Computed values

Within DD-PBE0 on HSE06 geometries, a defect pair of fluorine replacing nitrogen and manganese replacing gallium in gallium mononitride (charge +1, spin 5/2, about Cs symmetry, nucleus: Ga with 4 N at 1.92 to 1.96 Å, 3.08 Å from the atom with the most spin, mean of 2 alike) (remark: the isotropic part lacks core polarization) is found to have an isotropic hf interaction constant a of ⁶⁹Ga of 6.59 MHz and a Ga-69 dipolar hyperfine constant A$_{dip}$ (A∥ = A$_{iso}$ + 2A_dip) of 0.68 MHz.